| Formula | Space group | Functional | Calculated Eg^dir [eV] |
|---|---|---|---|
| bismuth scandium niobium oxide (BiScNb2O8) | C2, no. 5 | DFT-r2SCAN | 2.91 |